Calculated properties

gas-phase reaction Ca(acac)2 → Ca(acac) + acac, acac: acetylacetonato by ωB97M-V//PBE0-D3(BJ) (remark: not checked against measurements) → bond-breaking enthalpy at 298 K 520.2 kJ mol⁻¹, free energy change ΔG for the reaction at 298 K, 1 bar 460 kJ mol⁻¹, free energy change ΔG for the reaction at 500 K, 1 bar 416 kJ mol⁻¹, free energy change ΔG for the reaction at 700 K, 1 bar 373 kJ mol⁻¹
gas-phase reaction Ga(OMe)3 + NH3 → Ga(NH2)(OMe)2 + MeOH by transition-state theory on r²SCAN-D4//PBE0-D3(BJ) (remark: not checked against measurements; the saddle lies below the separated products; the reactants first form a complex; the barrier from the reactants' complex may be much higher) → log10 of the effective first-order rate constant in s⁻¹ for 100 Pa of coreactant at 200 °C 5.9, log10 of the effective first-order rate constant in s⁻¹ for 100 Pa of coreactant at 300 °C 5.3, log10 of the effective first-order rate constant in s⁻¹ for 100 Pa of coreactant at 400 °C 4.9
non-crystalline In–Ga–Zn oxide with [In]:[Ga]:[Zn] = 2:1:2, O atom (bonded to 3 In and 1 Ga; 3.66 Å from the defect) at an O vacancy holding two H (charge +2; as one H on metal and a hydroxyl; the missing O was bonded to 2 In, 1 Ga and 1 Zn; nearest metals Zn at 1.9 Å, In at 2.2 Å, Ga at 2.4 Å, In at 2.6 Å and Zn at 3.2 Å) by DFT-r2SCAN (remark: such values missed their lab check; a learned potential made the glass) → ¹⁷O quadrupole coupling constant (C_Q) 2.41 MHz, asymmetry η_Q of the quadrupole coupling tensor 0.34
β-gallia, substitutional C on the O site, 4i lattice site, nearest-neighbour shell of 3 Ga atoms, mean separation 1.87 Å by DFT-r2SCAN → N_unpaired (q = +4) 0.0, N_unpaired (q = +3) 1, N_unpaired (q = +2) 0.0, N_unpaired (q = +1) 1, N_unpaired (q = 0) 0.0, N_unpaired (q = -1) 1